{"formula": "GeNiSi", "sg": "F-43m, cubic", "case": "on the lattice of PtNiSi", "xc": "DFT (PBE)", "net moment [μB/atom]": 0.00}
{"formula": "FeB-type titanium monosilicide", "sg": "Pnma, orthorhombic", "case": "+0.75% uniaxial strain along [001]", "xc": "DFT (PBE)", "density of states within about 0.2 eV of the Fermi level [states/eV per atom]": 0.320, "energy relative to the unstrained cell [meV/atom]": 0.658, "uniaxial stress, positive in tension [GPa]": 2.002}
{"formula": "TaBaS3", "sg": "P6_3/mmc, hexagonal", "xc": "DFT (PBEsol)", "energy of formation [eV/atom]": -1.56}
{"formula": "TaAs", "sg": "I41md", "case": "-2.25% biaxial strain in the (001) plane", "xc": "DFT (LDA)", "lattice constant a [Å]": 3.332, "lattice constant c [Å]": 11.83, "density [g/cm³]": 12.94, "mean distance to the nearest neighbour [Å]": 2.560, "shortest distance from Ta to its first shell of neighbours [Å]": 2.560, "longest distance from Ta to its first shell of neighbours [Å]": 2.569, "experimental value": "unstrained TaAs (NbAs type, I41md): a = 3.437, c = 11.656 Å"}